{"compound": "YRh2Sn", "space_group": "I4/mmm", "method": "hybrid DFT (HSE06)", "density of states within about 0.2 eV of the Fermi level [states/eV per atom]": 0.263, "mean Fermi velocity [10⁵ m/s]": 7.774}
{"compound": "Al4As3GaP2(100) slab", "space_group": "Imm2, No. 44", "system": "7.9 Å thick layer", "method": "DFT (PBEsol)", "surface energy [J/m²]": 0.83}
{"compound": "Ag2Hf3", "space_group": "I4/mmm, No. 139", "method": "hybrid DFT (HSE06)", "calculated band gap [eV]": 0.00}
{"compound": "Cr4IrMo", "space_group": "F-43m, No. 216", "system": "Au_{Ir} center, 1 of 4 replaced", "method": "DFT (PBEsol)", "density of states within about 0.4 eV of the Fermi level [states/eV per atom]": 0.925}
{"compound": "Cu6NiPt5(001) slab", "space_group": "Immm, No. 71", "system": "11.4 Å thick layer", "method": "hybrid DFT (HSE06)", "remark": "doubtful", "work function [eV]": 5.09}
{"compound": "BTe4Zr4", "space_group": "C2/m, No. 12", "method": "PET-OMAD-S (machine-learned potential)", "lowest optical phonon at the zone centre (negative if imaginary) [cm⁻¹]": 65.25}
{"compound": "Bi2ClInS4", "space_group": "C2/m, No. 12", "system": "Si_{Bi} center, 1 of 6 replaced", "method": "hybrid DFT (HSE06)", "calculated widest gap near the Fermi level [eV]": 1.548, "calculated gap between filled and empty levels [eV]": 1.548, "net spin moment of the cell [μB]": 1, "largest spin moment on one atom [μB]": 0.279}
{"compound": "BaAgTeF", "space_group": "P4/nmm", "method": "PBEsol+D3", "calculated widest gap near the Fermi level [eV]": 1.734, "calculated gap between filled and empty levels [eV]": 1.734}
{"compound": "HfS8Ti2Zr", "system": "two-dimensional structure", "method": "HISS", "calculated widest gap near the Fermi level [eV]": 1.781, "calculated gap between filled and empty levels [eV]": 1.781}
{"compound": "CoNiPt4(101) slab", "space_group": "P4/mmm, No. 123", "system": "10.5 Å thick layer", "method": "hybrid DFT (HSE06)", "work function [eV]": 4.81}
{"compound": "O2Y(010) slab", "space_group": "C2/m, No. 12", "system": "7.4 Å thick layer", "method": "HISS", "electron affinity [eV]": 1.02}
{"compound": "VO", "system": "(11-20) film, about 9 Å thick", "method": "rMS-RPBEl", "remark": "doubtful: the cells may be in different spin or electronic states, so their differences needn't come from the stated change", "net magnetic moment [μB per atom]": 0.10}
{"compound": "6R-tantalum diselenide", "space_group": "R3m, No. 160", "system": "I_{Se} center (site 3 of 4), 1 of 16 replaced", "method": "r²SCAN+D3(BJ)", "density of states within about 0.4 eV of the Fermi level [states/eV per atom]": 0.433}
{"compound": "AlIn2PtSn2Sr3", "space_group": "Amm2, No. 38", "method": "MACE-MPA-0 (machine-learned potential)", "formation energy [eV per atom]": -0.60}
{"compound": "Co3Fe2Ge", "space_group": "P-3m1, No. 164", "method": "PET-OMat-S (machine-learned potential)", "bulk modulus [GPa]": 169}
{"compound": "AgCd2AlS4", "space_group": "I-42m", "method": "DFT (LDA)", "remark": "doubtful", "hole mass (harmonic mean over directions) [m_e]": 1.228}
{"compound": "Ag2Pt3(001) slab", "space_group": "I4/mmm, No. 139", "system": "10.1 Å thick layer", "method": "DFT (r2SCAN)", "density of states within about 0.2 eV of the Fermi level [states/eV per atom]": 1.136}
{"compound": "GaAl6N7", "space_group": "Imm2", "system": "C substituting for N (site 1 of 4), 14.3% C", "method": "DFT (PBEsol)", "remark": "doubtful", "net spin moment of the cell [μB]": 0.236, "largest spin moment on one atom [μB]": 0.056}
{"compound": "Ag2CoSc3(010) slab", "space_group": "Cmmm, No. 65", "system": "20.5 Å thick layer", "method": "DFT (PBEsol)", "density of states within about 0.2 eV of the Fermi level [states/eV per atom]": 0.793}
{"compound": "Mg2PdY", "space_group": "Cmcm, No. 63", "method": "DFT (r2SCAN)", "formation energy [eV per atom]": -0.54}
{"compound": "PtSi2(110) slab", "space_group": "Pnnm, No. 58", "system": "12.3 Å thick layer", "method": "DFT (r2SCAN)", "work function [eV]": 4.64}
{"compound": "cubic zirconium nitride", "system": "Re_{Zr} center, 1 of 16 replaced", "method": "TM", "remark": "doubtful: it includes the strain energy of another functional's geometry", "substitution energy [eV]": 5.20}
{"compound": "Au2Si2Yb(100) slab", "space_group": "I4/mmm, No. 139", "system": "4.3 Å thick layer", "method": "hybrid DFT (HSE06)", "remark": "doubtful: it includes the strain energy of another functional's geometry", "surface energy [J/m²]": 1.03}
{"compound": "G-phase Al12Mn", "system": "Fe_{Mn} center, 1 of 4 replaced", "method": "vdW-DF2", "density of states within about 0.4 eV of the Fermi level [states/eV per atom]": 0.337}